Relaxed structures from a DFT study of interstitial Be at the 30° Shockley partial in Si (Fd-3m)

They can include metastable forms and reference structures, such as a clean host or a free molecule. Learned potentials proposed many of the starting structures, and made any amorphous part.

The defect in the dipole's cell (BeSi576, charge +1, net moment 1 μB), relaxed in r2SCAN:
577
Lattice="20.5541 -18.8822 0.9265 19.5229 18.8822 -0.7957 0 0 15.3992" pbc="T T T"
Si 11.99 9.019 -0.33
Si 27.568 9.823 -0.259
Si 16.502 5.884 -0.157
Si 25.385 6.669 -0.173
Si 25.364 9.018 -0.182
Si 14.234 9.788 -0.217
Si 14.262 12.152 -0.214
Si 16.553 3.529 -0.088
Si 23.231 3.529 -0.072
Si 23.175 5.881 -0.125
Si 18.726 6.665 -0.126
Si 18.707 9.022 -0.142
Si 20.931 9.804 -0.135
Si 20.939 12.16 -0.107
Si 23.158 12.947 -0.13
Si 16.494 12.952 -0.116
Si 16.54 15.32 -0.076
Si 23.19 15.303 -0.065
Si 21.022 2.74 -0.049
Si 18.791 16.108 -0.013
Si 12.379 -0.411 0.141
Si 18.917 -0.397 0.079
Si 14.552 0.388 0.066
Si 21.123 0.387 0.059
Si 25.752 -2.748 0.238
Si 12.421 -2.778 0.267
Si 10.287 -6.032 0.44
Si 10.282 -3.725 0.439
Si 30.266 -3.501 0.386
Si 30.297 -5.877 0.481
Si 8.048 -6.728 0.559
Si 5.874 -2.775 0.673
Si 32.524 -2.794 0.716
Si 5.95 -0.394 0.852
Si 3.785 0.408 0.945
Si 39.545 -0.409 1.081
Si 37.346 0.389 1.115
Si 4.064 2.762 1.167
Si 6.332 3.526 1.245
Si 6.374 5.889 1.318
Si 32.87 -0.481 1.372
Si 33.117 3.64 1.448
Si 33.132 5.976 1.488
Si 8.624 6.638 1.515
Si 28.705 6.714 1.616
Si 28.69 9.054 1.637
Si 10.87 9.82 1.569
Si 9.184 -0.624 1.719
Si 10.95 2.692 1.679
Si 30.93 2.847 1.667
Si 13.136 5.875 1.675
Si 26.509 5.895 1.74
Si 15.358 9.023 1.728
Si 13.174 3.513 1.759
Si 26.554 3.542 1.79
Si 19.844 5.88 1.808
Si 15.368 6.661 1.753
Si 22.062 6.662 1.8
Si 22.039 9.015 1.786
Si 17.588 9.806 1.779
Si 24.255 9.797 1.752
Si 24.254 12.146 1.776
Si 17.607 12.168 1.807
Si 19.836 12.95 1.827
Si 28.854 -0.379 1.934
Si 24.485 0.39 1.937
Si 17.682 2.742 1.86
Si 24.355 2.743 1.852
Si 19.9 3.525 1.865
Si 19.882 15.307 1.899
Si 22.109 16.106 1.883
Si 15.598 -0.399 2.041
Si 22.278 -0.4 1.975
Si 11.246 0.366 2.038
Si 17.804 0.39 2.001
Si 17.965 -16.114 2.107
Si 20.193 -15.319 2.087
Si 20.178 -3.533 2.11
Si 15.725 -2.752 2.128
Si 22.396 -2.752 2.112
Si 20.24 -12.959 2.156
Si 22.471 -12.179 2.17
Si 15.827 -12.144 2.211
Si 15.824 -9.797 2.235
Si 22.485 -9.819 2.197
Si 18.041 -9.018 2.196
Si 24.718 -9.043 2.241
Si 18.016 -6.667 2.18
Si 24.705 -6.681 2.217
Si 13.57 -5.902 2.246
Si 20.234 -5.887 2.168
Si 13.526 -3.55 2.194
Si 26.89 -3.534 2.203
Si 26.936 -5.896 2.289
Si 9.167 -2.883 2.33
Si 29.112 -2.711 2.252
Si 30.938 0.577 2.283
Si 29.193 -9.864 2.395
Si 11.387 -9.059 2.356
Si 11.374 -6.722 2.376
Si 31.428 -6.683 2.444
Si 6.942 -5.958 2.503
Si 6.959 -3.619 2.548
Si 33.7 -6.006 2.649
Si 33.667 -3.643 2.629
Si 7.254 0.364 2.7
Si 35.991 -2.796 2.807
Si 2.715 -0.408 2.863
Si 0.527 0.404 2.917
Si 36.249 -0.354 3.064
Si 34.127 0.701 3.137
Be 34.059 -1.46 3.168
Si 7.477 2.704 3.153
Si 34.235 3.01 3.388
Si 32.026 6.73 3.438
Si 9.748 3.429 3.536
Si 29.802 3.705 3.547
Si 9.752 5.82 3.475
Si 11.99 9.022 3.525
Si 29.794 6.018 3.55
Si 11.988 6.642 3.574
Si 14.232 9.796 3.645
Si 27.583 9.809 3.589
Si 14.319 2.734 3.726
Si 27.66 2.766 3.716
Si 16.496 5.88 3.695
Si 23.185 5.881 3.722
Si 18.722 6.664 3.724
Si 25.396 6.672 3.673
Si 18.707 9.022 3.706
Si 25.37 9.022 3.666
Si 20.931 9.805 3.713
Si 14.26 12.163 3.68
Si 20.945 12.162 3.741
Si 23.167 12.949 3.717
Si 16.494 12.955 3.732
Si 27.713 0.399 3.832
Si 21.03 2.741 3.799
Si 16.545 3.523 3.764
Si 23.239 3.527 3.774
Si 16.539 15.321 3.825
Si 23.211 15.307 3.78
Si 18.784 16.112 3.834
Si 18.959 -0.396 3.917
Si 25.536 -0.399 3.909
Si 14.44 0.385 3.948
Si 21.164 0.389 3.896
Si 21.279 -16.111 4.004
Si 23.522 -15.32 4.026
Si 19.057 -2.749 4.025
Si 12.226 -0.429 4.048
Si 16.949 -15.248 4.066
Si 23.577 -12.96 4.098
Si 16.943 -12.904 4.123
Si 19.16 -12.142 4.092
Si 19.156 -9.792 4.119
Si 21.379 -9.021 4.119
Si 21.354 -6.668 4.102
Si 16.904 -5.888 4.107
Si 23.579 -5.894 4.127
Si 16.849 -3.536 4.052
Si 23.525 -3.539 4.06
Si 12.414 -2.774 4.125
Si 25.745 -2.747 4.095
Si 25.82 -12.187 4.161
Si 25.844 -9.819 4.18
Si 14.714 -9.022 4.171
Si 14.693 -6.674 4.16
Si 28.091 -6.658 4.241
Si 30.322 -3.446 4.236
Si 12.508 -9.822 4.253
Si 28.086 -9.04 4.293
Si 10.243 -5.912 4.297
Si 30.335 -5.841 4.336
Si 10.223 -3.552 4.302
Si 8.046 -6.726 4.41
Si 5.915 -2.794 4.514
Si 32.619 -2.73 4.607
Si 6.13 -0.432 4.638
Si 3.923 0.391 4.748
Si 30.945 0.606 4.716
Si 39.488 -0.402 4.956
Si 33.039 -0.335 5.039
Si 37.296 0.414 5.048
Si 4.085 2.755 5.006
Si 6.348 3.519 5.078
Si 6.386 5.887 5.159
Si 33.116 3.685 5.339
Si 30.94 2.863 5.387
Si 33.133 6.01 5.36
Si 8.632 6.644 5.36
Si 10.875 9.84 5.42
Si 10.923 2.678 5.544
Si 13.128 5.864 5.529
Si 28.7 6.718 5.512
Si 28.69 9.056 5.509
Si 13.159 3.497 5.614
Si 26.547 3.545 5.64
Si 26.503 5.897 5.596
Si 15.363 6.653 5.605
Si 22.064 6.662 5.645
Si 15.357 9.015 5.58
Si 22.039 9.014 5.634
Si 17.588 9.804 5.626
Si 24.254 9.795 5.6
Si 24.249 12.144 5.63
Si 28.994 -0.363 5.693
Si 17.687 2.743 5.705
Si 24.349 2.744 5.709
Si 19.903 3.526 5.712
Si 19.847 5.881 5.654
Si 17.61 12.167 5.654
Si 19.84 12.951 5.673
Si 19.889 15.309 5.742
Si 22.118 16.108 5.722
Si 15.633 -0.4 5.845
Si 17.83 0.391 5.821
Si 24.451 0.391 5.829
Si 20.196 -15.31 5.947
Si 22.253 -0.401 5.852
Si 17.967 -16.097 5.98
Si 20.242 -12.95 6.012
Si 22.472 -12.169 6.024
Si 22.49 -9.81 6.048
Si 18.043 -9.014 6.05
Si 18.015 -6.664 6.036
Si 20.233 -5.886 6.021
Si 13.532 -3.554 6.043
Si 20.176 -3.533 5.963
Si 26.921 -3.514 6.049
Si 15.73 -2.753 5.969
Si 22.392 -2.753 5.966
Si 11.089 0.347 5.988
Si 15.834 -12.134 6.067
Si 15.826 -9.789 6.09
Si 24.724 -9.032 6.093
Si 24.715 -6.669 6.066
Si 13.575 -5.905 6.089
Si 26.951 -5.881 6.139
Si 29.161 -2.694 6.114
Si 29.201 -9.854 6.245
Si 11.386 -9.061 6.184
Si 11.377 -6.725 6.178
Si 31.443 -6.657 6.305
Si 9.141 -2.874 6.308
Si 6.936 -5.961 6.357
Si 6.94 -3.624 6.426
Si 33.684 -5.889 6.502
Si 33.735 -3.511 6.574
Si 35.994 -2.753 6.681
Si 2.773 -0.405 6.657
Si 0.581 0.403 6.726
Si 7.089 0.393 6.652
Si 9.14 -0.622 6.963
Si 36.169 -0.394 6.958
Si 7.448 2.722 7.022
Si 33.98 0.448 7.078
Si 34.175 2.81 7.207
Si 9.746 5.828 7.327
Si 32.022 6.747 7.305
Si 9.733 3.44 7.391
Si 29.855 3.544 7.392
Si 29.833 5.908 7.395
Si 11.984 6.646 7.423
Si 11.992 9.026 7.372
Si 27.568 9.822 7.439
Si 16.503 5.881 7.543
Si 25.385 6.669 7.525
Si 25.363 9.018 7.517
Si 14.23 9.811 7.484
Si 14.255 12.183 7.504
Si 27.856 0.42 7.634
Si 14.333 2.733 7.572
Si 27.664 2.766 7.559
Si 16.554 3.527 7.611
Si 23.23 3.529 7.626
Si 23.175 5.882 7.574
Si 18.727 6.666 7.572
Si 18.708 9.023 7.556
Si 20.931 9.804 7.563
Si 20.939 12.161 7.592
Si 23.158 12.947 7.568
Si 16.498 12.952 7.578
Si 23.189 15.304 7.634
Si 25.642 -0.396 7.727
Si 21.022 2.741 7.65
Si 16.561 15.31 7.658
Si 18.801 16.108 7.682
Si 12.379 -0.412 7.841
Si 18.918 -0.397 7.778
Si 14.552 0.387 7.766
Si 21.123 0.387 7.757
Si 21.296 -16.111 7.85
Si 16.874 -15.296 7.922
Si 23.535 -15.322 7.867
Si 23.584 -12.963 7.943
Si 19.139 -12.163 7.945
Si 16.84 -3.533 7.904
Si 23.534 -3.534 7.905
Si 19.048 -2.749 7.876
Si 25.762 -2.746 7.939
Si 16.916 -12.941 7.978
Si 25.827 -12.194 8.005
Si 19.149 -9.807 7.969
Si 25.846 -9.825 8.028
Si 14.708 -9.023 8.025
Si 21.374 -9.028 7.97
Si 14.682 -6.675 8.014
Si 21.356 -6.671 7.951
Si 16.894 -5.886 7.96
Si 23.583 -5.892 7.975
Si 12.42 -2.779 7.967
Si 12.49 -9.795 8.113
Si 28.084 -9.043 8.142
Si 28.086 -6.662 8.094
Si 10.287 -6.033 8.141
Si 10.281 -3.725 8.139
Si 30.327 -3.447 8.124
Si 30.321 -5.839 8.192
Si 8.047 -6.728 8.258
Si 5.874 -2.775 8.371
Si 32.593 -2.707 8.502
Si 5.949 -0.394 8.549
Si 3.784 0.409 8.642
Si 39.557 -0.407 8.775
Si 37.371 0.406 8.84
Si 4.066 2.762 8.867
Si 6.334 3.527 8.944
Si 32.82 -0.373 8.994
Si 6.377 5.892 9.018
Si 33.116 3.618 9.169
Si 33.136 5.958 9.198
Si 8.626 6.644 9.214
Si 28.702 6.717 9.317
Si 28.688 9.056 9.337
Si 10.874 9.834 9.269
Si 9.183 -0.624 9.418
Si 10.95 2.691 9.378
Si 30.91 2.875 9.365
Si 13.137 5.875 9.373
Si 26.507 5.896 9.44
Si 15.368 6.662 9.448
Si 15.358 9.023 9.42
Si 13.174 3.513 9.458
Si 26.551 3.543 9.49
Si 19.844 5.881 9.508
Si 22.062 6.663 9.499
Si 22.039 9.016 9.486
Si 17.589 9.806 9.477
Si 24.254 9.798 9.451
Si 24.253 12.147 9.476
Si 17.607 12.165 9.506
Si 19.836 12.951 9.526
Si 28.833 -0.378 9.643
Si 24.482 0.39 9.634
Si 17.684 2.741 9.559
Si 24.353 2.744 9.551
Si 19.9 3.526 9.565
Si 19.885 15.308 9.6
Si 22.11 16.105 9.584
Si 15.599 -0.399 9.74
Si 22.276 -0.4 9.672
Si 11.245 0.366 9.737
Si 17.805 0.39 9.701
Si 17.971 -16.108 9.813
Si 20.196 -15.314 9.789
Si 20.178 -3.534 9.808
Si 15.725 -2.752 9.828
Si 22.395 -2.753 9.809
Si 20.243 -12.957 9.858
Si 22.473 -12.177 9.871
Si 15.824 -12.148 9.918
Si 15.823 -9.8 9.938
Si 22.487 -9.818 9.897
Si 18.039 -9.021 9.897
Si 24.72 -9.041 9.941
Si 18.016 -6.669 9.881
Si 24.707 -6.679 9.917
Si 13.569 -5.901 9.948
Si 20.233 -5.888 9.868
Si 13.526 -3.549 9.894
Si 26.899 -3.53 9.905
Si 26.938 -5.893 9.991
Si 9.165 -2.883 10.03
Si 29.122 -2.707 9.979
Si 30.891 0.615 9.974
Si 29.199 -9.856 10.095
Si 11.384 -9.054 10.065
Si 11.373 -6.718 10.081
Si 31.448 -6.665 10.149
Si 6.941 -5.958 10.203
Si 6.956 -3.619 10.248
Si 33.695 -5.907 10.346
Si 33.742 -3.541 10.408
Si 7.251 0.363 10.399
Si 36.008 -2.772 10.51
Si 2.718 -0.409 10.563
Si 0.531 0.4 10.619
Si 36.286 -0.419 10.746
Si 34.122 0.381 10.859
Si 7.476 2.703 10.852
Si 34.202 2.763 11.038
Si 32.03 6.717 11.144
Si 9.747 3.428 11.234
Si 9.752 5.818 11.172
Si 11.991 9.019 11.22
Si 29.794 3.716 11.255
Si 29.79 6.025 11.253
Si 11.987 6.64 11.271
Si 14.231 9.796 11.332
Si 27.582 9.808 11.29
Si 14.255 12.161 11.35
Si 14.319 2.735 11.425
Si 27.656 2.768 11.417
Si 16.496 5.88 11.391
Si 23.185 5.881 11.422
Si 18.722 6.665 11.424
Si 25.395 6.673 11.373
Si 18.706 9.023 11.407
Si 25.369 9.023 11.366
Si 20.93 9.806 11.413
Si 20.944 12.163 11.44
Si 16.491 12.947 11.431
Si 23.166 12.949 11.417
Si 27.695 0.401 11.538
Si 21.031 2.742 11.499
Si 16.546 3.523 11.462
Si 23.24 3.527 11.475
Si 16.545 15.306 11.505
Si 23.209 15.307 11.482
Si 18.783 16.105 11.537
Si 18.96 -0.396 11.617
Si 25.524 -0.401 11.608
Si 14.44 0.386 11.647
Si 21.165 0.389 11.596
Si 21.278 -16.115 11.705
Si 23.52 -15.322 11.726
Si 19.057 -2.749 11.724
Si 12.226 -0.428 11.747
Si 16.883 -15.31 11.76
Si 16.919 -12.954 11.822
Si 23.576 -12.964 11.798
Si 19.138 -12.169 11.791
Si 19.145 -9.813 11.818
Si 21.369 -9.033 11.818
Si 21.348 -6.677 11.801
Si 16.903 -5.889 11.807
Si 23.573 -5.9 11.825
Si 16.849 -3.537 11.752
Si 23.517 -3.544 11.756
Si 12.413 -2.773 11.824
Si 25.734 -2.749 11.789
Si 25.818 -12.191 11.86
Si 25.841 -9.824 11.879
Si 14.713 -9.025 11.873
Si 14.693 -6.676 11.86
Si 28.086 -6.668 11.941
Si 12.51 -9.832 11.956
Si 28.081 -9.047 11.992
Si 10.241 -5.908 11.999
Si 30.323 -5.851 12.033
Si 10.221 -3.549 12.003
Si 30.332 -3.463 11.961
Si 8.045 -6.727 12.111
Si 5.913 -2.794 12.216
Si 32.613 -2.74 12.322
Si 6.128 -0.433 12.34
Si 30.936 0.604 12.43
Si 3.92 0.389 12.45
Si 39.493 -0.41 12.66
Si 37.304 0.399 12.724
Si 4.083 2.752 12.706
Si 32.98 -0.42 12.762
Si 6.346 3.515 12.778
Si 6.383 5.882 12.858
Si 33.137 3.602 12.989
Si 33.144 5.944 13.043
Si 30.935 2.857 13.085
Si 8.629 6.637 13.059
Si 10.87 9.826 13.116
Si 10.922 2.678 13.243
Si 13.127 5.864 13.227
Si 28.7 6.718 13.216
Si 28.69 9.056 13.212
Si 13.159 3.497 13.313
Si 26.548 3.547 13.342
Si 26.503 5.899 13.297
Si 15.363 6.651 13.301
Si 22.064 6.662 13.345
Si 15.358 9.012 13.269
Si 22.038 9.014 13.334
Si 17.587 9.804 13.329
Si 24.253 9.795 13.301
Si 24.249 12.144 13.33
Si 28.982 -0.363 13.389
Si 17.687 2.744 13.405
Si 24.351 2.744 13.411
Si 19.903 3.526 13.412
Si 19.847 5.881 13.355
Si 17.608 12.167 13.354
Si 19.839 12.949 13.374
Si 19.885 15.307 13.443
Si 22.115 16.106 13.427
Si 15.633 -0.4 13.545
Si 17.831 0.392 13.521
Si 24.449 0.39 13.532
Si 20.184 -15.317 13.643
Si 22.251 -0.402 13.553
Si 17.956 -16.115 13.667
Si 20.236 -12.96 13.709
Si 22.466 -12.175 13.722
Si 22.484 -9.816 13.747
Si 18.039 -9.023 13.748
Si 18.013 -6.67 13.735
Si 20.231 -5.89 13.721
Si 13.533 -3.553 13.742
Si 20.174 -3.536 13.662
Si 26.896 -3.522 13.743
Si 15.731 -2.753 13.669
Si 22.389 -2.754 13.664
Si 11.088 0.347 13.688
Si 15.827 -12.153 13.761
Si 15.824 -9.803 13.787
Si 24.717 -9.04 13.792
Si 24.708 -6.677 13.765
Si 13.575 -5.904 13.788
Si 26.941 -5.89 13.835
Si 29.124 -2.703 13.795
Si 29.196 -9.864 13.942
Si 11.386 -9.06 13.88
Si 11.377 -6.725 13.876
Si 31.436 -6.677 13.997
Si 9.14 -2.872 14.009
Si 6.935 -5.961 14.058
Si 6.94 -3.624 14.127
Si 33.687 -5.934 14.187
Si 33.72 -3.577 14.238
Si 35.969 -2.77 14.348
Si 2.771 -0.407 14.363
Si 0.576 0.398 14.429
Si 7.088 0.392 14.353
Si 36.151 -0.41 14.624
Si 9.14 -0.621 14.663
Si 7.447 2.721 14.722
Si 33.949 0.385 14.803
Si 34.162 2.759 14.905
Si 9.744 5.824 15.027
Si 32.028 6.731 14.978
Si 9.732 3.437 15.091
Si 29.866 3.535 15.096
Si 29.837 5.901 15.097
Si 11.983 6.641 15.122
Si 27.857 0.42 15.331
Si 14.332 2.734 15.271
Si 27.67 2.765 15.26
Si 25.643 -0.397 15.43
Si 21.289 -16.116 15.546
Si 16.858 -15.32 15.611
Si 23.529 -15.327 15.566
Si 23.579 -12.969 15.641
Si 19.132 -12.173 15.642
Si 16.84 -3.534 15.603
Si 23.527 -3.537 15.606
Si 19.049 -2.749 15.576
Si 16.91 -12.959 15.673
Si 25.82 -12.203 15.704
Si 19.145 -9.815 15.668
Si 25.836 -9.837 15.726
Si 14.708 -9.026 15.72
Si 21.37 -9.032 15.669
Si 14.682 -6.677 15.711
Si 21.353 -6.675 15.651
Si 16.893 -5.887 15.658
Si 23.58 -5.895 15.675
Si 12.493 -9.807 15.8
Si 28.072 -9.063 15.84
Si 28.068 -6.689 15.791
